First-principles data

La$_2$RhPtZn$_4$ [Amm2] by DFT-r2SCAN => ρλ product along the least favorable axis 24.6 ×10⁻¹⁶ Ω m²
TiCuSn$_4$ [P4/mcc] by DFT-r2SCAN => ρλ product along the least favorable axis 19.5 ×10⁻¹⁶ Ω m², degree of spin polarization of the current -25 %
Ag$_3$MnF$_8$ [R-3] by r²SCAN+U => ρλ product along the least favorable axis 64.6 ×10⁻¹⁶ Ω m², degree of spin polarization of the current 100 %
Ca$_4$AuBi [P2$_1$/m] by DFT-r2SCAN => ρλ product along the least favorable axis 75.9 ×10⁻¹⁶ Ω m²